Calculated properties

formula & case & theory & remark & d$_{min}$(Zr–O) [Å] & max. Zr-O bond distance [Å] & zirconium–hydrogen bond length [Å] \\
\hline
clean ($\bar{1}$11) face of ZrO$_{2}$ in the monoclinic phase & surface Zr atom (bonded to 6 O and H; 0.9 Å below the adsorbate-free surface's top heavy atom) beside reacted B2H6 (rearranged), adsorbed at an areal density of 0.75/nm² & r2SCAN+rVV10 & other products may be lower & 2.05 & 2.26 & 2.17 \\